RhPdF6 in No. 14 | r²SCAN | elastic constant C11: 75.4 GPa | elastic constant C12: 51.5 GPa | elastic constant C13: 10.9 GPa | elastic constant C22: 95.6 GPa | elastic constant C23: 10.2 GPa | elastic constant C33: 150 GPa
K2FeIrO6 in Fm-3m | r2SCAN+U | heat of formation: -1.35 eV per atom
LaBa2GeSe5 in No. 36 | r2SCAN+rVV10 | elastic constant C11: 104 GPa | elastic constant C12: 25.5 GPa | elastic constant C13: 28.1 GPa | elastic constant C22: 51.8 GPa | elastic constant C23: 25.9 GPa | elastic constant C33: 44.2 GPa
ZrHf3O8 in No. 121 | GW (G0W0@r2SCAN) | theoretical minimum direct energy gap: 6.66 eV | quasiparticle weight at the valence band maximum: 0.78 | quasiparticle residue at the bottom of the conduction band: 0.82 | theoretical E_g (with SOC): 6.63 eV | theoretical minimum direct band gap with spin-orbit coupling: 6.67 eV
Al2CuRh4Sc in No. 123 | r²SCAN | EFG tensor eigenvalue V_zz for Cu: 1.01 ×10²¹ V/m² | quadrupole asymmetry parameter for copper: 0.00 | magnitude of e²qQ/h at the Cu site: 5.36 MHz | highest Cu NQR frequency: 2.68 MHz
PbCaLi2Br6 in No. 146 | r2SCAN shifted to the HSE06 gap + spin-orbit coupling | energy at which direct absorption first reaches 1 per micrometre: 3.88 eV | theoretical onset–gap separation (E_onset − E_gap): 0.06 eV | energy at which direct absorption first reaches 10 per micrometre: 3.92 eV | α_dir(589 nm): 0.00 per μm | η_max of an ideal 0.5 μm thick solar cell (direct transitions only): 0.1 %
CaZn6Si2 in P4/mmm | r²SCAN | colour parameter L*: 83 | a*: 3 | b* value: 0.00 | C*_ab: 3
TiZrSi2 in No. 11 | r²SCAN | Bader volume averaged over Zr sites: 14.4 Å^3 | Bader volume averaged over Ti sites: 11.3 Å^3 | Bader volume averaged over Si sites: 19.7 Å^3
CrBeTlTe3 in No. 11 | r2SCAN+rVV10 shifted to the HSE06 gap | RI at 589 nm (10° from the c axis): 3.65 | n_b(589 nm): 3.50 | n (λ = 589 nm, E nearly ⊥ bc): 3.75
LaNdAl2O6 in Imm2 | HSE06 (remark: 4f levels left out) | theoretical energy band gap: 5.17 eV
Y2MgIr4Sn3 in P-4m2 | r²SCAN | heat of formation: -0.58 eV per atom
CuLaCa2Sr in No. 123 | r²SCAN | interband contribution to ε_2 at 3 eV: 4.4 | interband contribution to ε_2 at 5 eV: 3.1
Sn6Ru4Y in No. 121 | r²SCAN | number of electrons in occupied 5p states per Sn atom: 2.5 | E_F-referenced center of mass of the occupied Sn 5p partial DOS: -2.78 eV
Sn2InPd3 in No. 63 | r²SCAN | DOS at E_F: 0.44 per eV per atom
NiSr2O3F in No. 107 | HSE06 | theoretical energy band gap: 0.00 eV
PaPuGa6 in P-6m2 | r²SCAN | real part of the dielectric function at 633 nm: -1.1 | imaginary dielectric function ε_2(633 nm): 28